DFT results

[r2SCANh] RbBaInMoO6 (No. 216): cell volume per atom = 13.7 Å³/atom
[DFT-r2SCAN] thulium niobium oxide TmNb3O6 (No. 182) (remark: 4f moments left out): net spin moment = 0.00 μB/atom
[DFT-r2SCAN] Sr2Ca2As2O (No. 139): calculated band-gap energy = 1.48 eV
[DFT-r2SCAN] intermetallic In6Ga (No. 14): hyperbolic window width ΔE = 0.00 eV, chroma = 0.0, CIELAB L* = 94, a* = 0.00, CIE 1976 colour parameter b* = 0.0, lowest of the three principal plasma energies = 4.64 eV
[r2SCAN+rVV10] indium titanium sulfide In2TiS5 (No. 2), (0 0 1) surface: ionization potential = 6.51 eV
[DFT-r2SCAN] yttrium nickel zinc silicide YNiZnSi2 (No. 119), (1 1 2) surface, no spin: γ_surf = 1.45 J/m²
[r2SCAN with the coupling to phonons] tantalum vanadium germanide Ta2V3Ge (No. 194): r2SCAN Sommerfeld coefficient = 29.06 mJ/(mol K²)
[Meep, on r2SCAN] WRuB6 (Imm2): wire grid polarizer contrast ratio at 248 nm = 32.9 dB, pass-axis transmittance of the wire grid at 248 nm = 45 %
[r2SCAN+U] Li3Ag4Fe2Cr3O16 (Cm): enthalpy of formation = -1.43 eV per atom
[DFT-r2SCAN] intermetallic Rh2Ir (No. 141): mean interband contribution to Im ε between 800 and 2500 nm = 63.8, mean absorption cross section per unit volume of a small sphere in water at wavelengths from 700 to 1350 nm = 1.6 μm² per μm³, mean absorption cross section per unit volume of a small sphere in water at wavelengths from 400 to 700 nm = 6.3 μm² per μm³
[r2SCAN0] Rb3Ba2W2O8(AsO4) (No. 1): calculated direct band gap = 6.37 eV, crystallographic density Dx = 4.71 g/cc
[DFT-r2SCAN] potassium tin sulfide KSnS2 (No. 194): current spin polarization P (majority minus minority) = 0.00 %, ħω_p (minimum over directions) = 1.20 eV, plasma frequency maximized over polarization directions = 3.37 eV, resistivity × mean free path (ρλ) = 21.3 10⁻¹⁶ Ω m², best-axis ρλ product = 15.2 10⁻¹⁶ Ω m², ρλ figure of merit along the least favorable axis = 111.9 10⁻¹⁶ Ω m²